Calculated properties

SmZn2Al2(112) slab [I4/mmm], Zn termination above SmAl2 / DFT (r2SCAN) / tensile surface stress τ averaged over in-plane directions 1.0 N/m